DFT results

Compound; Space group; System; Method; Lowest-energy site to core center distance [Å]
Au; Fm3̄m, No. 225; substitutional Mn on the Au site at the 1/2⟨110⟩ 60° dislocation, dislocation with b = 1/2⟨110⟩ lying along ⟨110⟩ in the (111) slip plane, defect–image distance 8.7 Å along the line; PBEsol; 5.5
Ir; Fm3̄m, No. 225; substitutional Cu on the Ir site at the 1/2⟨110⟩ 60° dislocation, dislocation with b = 1/2⟨110⟩ lying along ⟨110⟩ in the (111) slip plane, defect–image distance 8.1 Å along the line; PBEsol; 1.6